Calculated properties

β-Si3N4 [P63/m], Al on Si's site next to C on Si's site, charge 0, spin 1/2, about C1 symmetry, nucleus: N with 3 Si at 1.74 to 1.75 Å, 2.82 Å from the atom with the most spin by HSE06 → smallest-magnitude principal value of the ¹⁴N hyperfine tensor 1.96 MHz, ¹⁴N HFC principal value A_ii (second largest in magnitude) 1.97 MHz, principal ¹⁴N hyperfine coupling constant of largest magnitude 11.2 MHz, core spin-polarisation contribution to the ¹⁴N Fermi contact term -2.86 MHz